Calculated properties

Calculations on rock salt AlN with Li on 4.17% of the cation sites and Hf on 8.33% of the cation sites (stress-free, one quasi-random Al42Hf4Li2N48 cell) with HSE06 on r2SCAN+rVV10 geometries (remark: the same calculation in r2SCAN+rVV10 missed its lab check) yield a relative energy with respect to the wurtzite phase of 228.3 meV per formula unit.

Calculations on Ca-Ti codoped zincblende Al0.67Sc0.33N with 2.08% and 2.08% of the cations replaced, respectively (fully relaxed, single Al30Sc16TiCaN48 SQS) with r2SCAN+rVV10 (remark: not checked against measurements) yield a relative energy with respect to the wurtzite phase of 118.7 meV per formula unit.